{"formula": "cubic SiC", "sg": "F-43m", "case": "Sc substituting for Si at the C core of the Lomer edge dislocation, Burgers vector 1/2⟨110⟩, line along ⟨110⟩, glide plane (001), core structure: 5/7 ring, one defect per 12.3 Å of line", "xc": "r2SCAN meta-GGA", "remark": "this method missed its lab check in Si; the crystal between the cell's cores is strongly sheared", "binding energy to the dislocation (positive if they attract, Fermi level 0.34 eV above the valence band) [eV]": 2.72, "binding energy to the dislocation (positive if they attract, Fermi level 1.66 eV above the valence band) [eV]": 2.72}
{"formula": "cubic Si", "sg": "Fd-3m", "case": "B interstitial at the vacancy-type Frank partial, Burgers vector 1/3⟨111⟩, line along ⟨110⟩, fault plane (111), core structure: 5/7 ring, with every atom fourfold, one defect per 15.4 Å of line", "xc": "HSE06 on r²SCAN geometries", "remark": "the same calculation in r2SCAN missed its lab check", "binding energy to the dislocation (positive if they attract, Fermi level at mid-gap, charge -1 at the core and +1 in the bulk) [eV]": 2.24, "binding energy to the dislocation (positive if they attract, charge +1) [eV]": 1.87, "binding energy to the dislocation (positive if they attract, charge -1) [eV]": 2.88}